Q: What does r2SCAN give for the Sr2Zn2As3(1 1 1) surface (No. 12)?
A: The surface energy is 0.56 J/m².

Task: estimate the r2SCAN+rVV10 result for the AgCuCdSnSe4(1 0 1) surface (No. 82).
Answer: surface energy 0.48 J/m²

Task: estimate the r2SCAN result for the (21-30) surface of Zr6CoSb2 (P-62m) (no spin).
Answer: surface energy 1.64 J/m²

Q: What does r2SCAN give for the (100) surface of NiBeP (F-43m) (no spin)?
A: The surface energy is 1.32 J/m².